Simulation summary

Within GGA-PBEsol, P→Al substitution (P in place of Al) at the Σ3 (111)[1-10] symmetric tilt GB in CsCl-structure NiAl (A = 0.57 nm² per solute) (remark: not checked against measurements) is found to have an effect of solute on work of separation, per solute atom, Rice-Wang (positive = cohesion-enhancing, negative = embrittling), ground-state solute site on either fracture surface of -1.12 eV.